{"compound": "CaGeHIn", "space_group": "P3m1, #156", "method": "DFT (PBEsol)", "remark": "without LO-TO splitting", "highest Γ-point phonon frequency [cm-1]": 1134}
{"compound": "ScZr2Zn", "space_group": "I-4m2", "method": "HSE06 hybrid DFT", "remark": "without LO-TO splitting", "highest Γ-point phonon frequency [cm-1]": 236}
{"compound": "Nb₃Ta₂Ti", "space_group": "P4/mmm, #123", "system": "in the unit cell of TiTa₂Mo₃", "method": "PET-OMAD-S (machine-learned potential)", "remark": "without LO-TO splitting", "highest Γ-point phonon frequency [cm-1]": 247}
{"compound": "Zr4S7Te", "space_group": "R3m", "system": "on the lattice of Sn4S7Te", "method": "DFT (PBEsol)", "remark": "without LO-TO splitting", "highest Γ-point phonon frequency [cm-1]": 314}